Computed values

Al(CH3)2Cl adsorbed on Al-terminated RuAl(100) with 3.1 Cp groups per nm² adsorbed beforehand, slab area 1.61 × 10⁻¹⁴ cm² per cell
functional: rev-vdW-DF2
remark: this method missed its lab check on clean surfaces
adsorption energy (negative if bound): -0.87 eV

N2/Ir(111) precovered with hfac at a density of 1.9 nm⁻², 1.61 nm² cell, hfac: hexafluoroacetylacetonate
functional: rev-vdW-DF2
remark: this method missed its lab check on clean surfaces
adsorption energy (negative if bound): -0.46 eV

CH3CH(CH3)OH adsorbed on Ru(0001) precovered with 4.9 C2H5 per nm², 1.02 nm² cell
functional: rev-vdW-DF2
remark: this method missed its lab check on clean surfaces; the layer has a lower arrangement that the search missed; the search may have missed a lower arrangement of the layer
adsorption energy (negative if bound): -0.59 eV
change in adsorption energy from the clean surface (positive if weaker): 0.32 eV

c-C(CHCHO)CHCHCHCH/Rh(100)
functional: optB88-vdW//rev-vdW-DF2
remark: the same calculation in rev-vdW-DF2 missed its lab check
adsorption energy (negative if bound): -4.70 eV
formation energy (against H2O(g), CH4(g) and H2(g)): 5.29 eV

NH3 adsorbed on Mo(321) precovered with 14.4 NH per nm², 1.11 nm² cell
functional: RPBE//rev-vdW-DF2
remark: the same calculation in rev-vdW-DF2 missed its lab check on clean surfaces; the search may have missed a lower arrangement of the layer
adsorption energy (negative if bound): -0.15 eV
change in adsorption energy from the clean surface (positive if weaker): 0.61 eV

H2 adsorbed on aminated monoclinic HfO2(001), with 3.8 bridging NH2 and 3.8 bridging OH per nm², coverage 0.95 per nm², intact
functional: ωB97M-V//r2SCAN+rVV10
remark: not checked against measurements; the surface is metastable, as it has a lower form
adsorption energy (negative if bound): -0.15 eV

SiH2(NHtBu)2 adsorbed on bare GaN(10-10), coverage 0.55 per nm², intact
functional: HSE06-D3//r2SCAN+rVV10
remark: not checked against measurements; partly dissociated, with a bond stretched by over 18%
adsorption energy (negative if bound): -4.12 eV

CH3OH adsorbed on the (131) surface of C54-phase TiSi2 with mixed Si/Ti termination (lattice parameters a < b < c)
functional: rev-vdW-DF2
remark: this method missed its lab check
adsorption energy (negative if bound): -1.32 eV
formation energy (against CH4(g), H2O(g) and H2(g)): -0.15 eV